transition-state theory on optB88-vdW//r2SCAN+rVV10 predicts that (cyclopentadienyl)trimethoxohafnium adsorbed on a full inhibitor layer of aniline (bound by aniline → C6H6N* + ½ H2; 5.4 per nm²) on bare Cu(111) (1.48 nm² cell, gas at 10 Pa) (remark: not checked against measurements; with estimated vibrations) has a log10 of the equilibrium site occupancy (fraction of sites) by the intact molecule at 250 °C, neglecting reactions of -8.7. transition-state theory on rev-vdW-DF2//r2SCAN+rVV10 gives tetrakis(dimethylamido)hafnium adsorbed on a full inhibitor layer of hexanethiol (bound by HexSH → C6H13S* + ½ H2; 6.1 per nm²) on clean (110) facet of W (10 Pa gas pressure, 1.48 nm² cell) (remark: not checked against measurements; with estimated vibrations) a log10 of the equilibrium site occupancy (fraction of sites) by the intact molecule at 250 °C, neglecting reactions of -11.8. transition-state theory on HSE06-D3(BJ)//r2SCAN+rVV10 gives tris(cyclopentadienyl)lanthanum adsorbed on a full inhibitor layer of butanethiol (bound by BuSH + OH* → C4H9S* + H2O; 3.3 per nm²), less one molecule per cell, on amorphous HfO2 with 6.7×10¹⁴ OH/cm² (10 Pa gas pressure, 1.19 nm² cell) (remark: not checked against measurements; one patch of a glass that a learned potential made; with estimated vibrations) a log10 of the equilibrium site occupancy (fraction of sites) by the intact molecule at 250 °C, neglecting reactions of -0.4. transition-state theory on optB88-vdW//r2SCAN+rVV10 gives H2O adsorbed on a full inhibitor layer of methanethiol (bound by MeSH → CH3S* + ½ H2; 6.3 per nm²) on clean (0001) facet of Ru (10 Pa gas pressure, 1.57 nm² cell) (remark: r2SCAN+rVV10 missed its lab check on layers' densities and losses) a log10 of the equilibrium site occupancy (fraction of sites) by the intact molecule at 250 °C, neglecting reactions of -7.1.